DFT results

According to r2SCAN ΔSCF, a Ga atom (neighbours O at 1.82, 1.87 and 1.89 Å; H at 1.61 Å; nearest metal Ga at 2.75 Å; 1.61 Å from the defect) at an O vacancy holding one H (charge +1; as H on metal; the missing O was bonded to 1 Ga and 3 Zn; nearest metals Ga at 1.8 Å, Zn at 2.1 Å, Zn at 2.6 Å, Zn at 2.8 Å and Ga at 3.2 Å) in non-crystalline Ga-Zn oxide of metal composition Ga:Zn = 1:5 (remark: not checked against measurements; a learned potential made the glass; without the cell's charged background, about 0.2 eV higher per unit of positive charge) has a Ga 2p core-level binding energy shift relative to the Ga average in the defect-free film of 0.68 eV. At the HSE06 ΔSCF level, a Ga atom (bonded to 3 N at 1.87 to 1.89 Å; 3.2 Å from the defect's centre; 1.1 Å into the GaN from the interface at the Ga face (0001) of GaN) at an O vacancy with added H (charge +1; 0.9 Å into the amorphous SiO2 from the interface at the Ga face (0001) of GaN) in a stack of SiO$_2$/GaN (polar faces) (remark: atoms' shifts narrowly missed their lab check; one small model of the interface) shows a ΔE$_B$(Ga 2p) with respect to the mean E$_B$ inside the GaN without the defect of 1.48 eV. At the LAK ΔSCF on r2SCAN geometries level, a Ga atom (with a share of the trapped electrons; neighbours O at 1.86, 1.88 and 1.90 Å; nearest metal In at 2.50 Å; 2.56 Å from the defect) at interstitial H (charge -1; as a hydroxyl; nearest metals Ga at 2.3 Å, Ga at 2.4 Å, Ga at 2.6 Å, Ga at 3.0 Å and In at 3.3 Å) in non-crystalline In-Ga oxide of metal composition In:Ga = 1:2 (remark: not checked against measurements; a learned potential made the glass; metals trap two of the electrons, and in HSE06 such forms are almost never as stable as charge +1; without the cell's charged background, about 0.2 eV higher per unit of positive charge) shows a Ga 2p core-level binding energy shift relative to the Ga average in the defect-free film of -0.22 eV. According to LAK ΔSCF on r2SCAN geometries, a Ga atom (with a share of the trapped electrons; neighbours O at 1.84, 1.95 and 2.05 Å; nearest metal Zn at 2.45 Å; 1.38 Å from the defect) at an O vacancy (charge 0; the missing O was bonded to 1 Ga and 3 Zn; nearest metals Zn at 1.2 Å, Ga at 1.4 Å, Zn at 3.0 Å, Zn at 3.2 Å and Ga at 3.2 Å) in a-InGaZnO (In:Ga:Zn = 1:3:2) (remark: not checked against measurements; a learned potential made the glass; includes a lasting rearrangement of the glass) has a Ga 2p core-level binding energy shift relative to the Ga average in the defect-free film of -0.69 eV.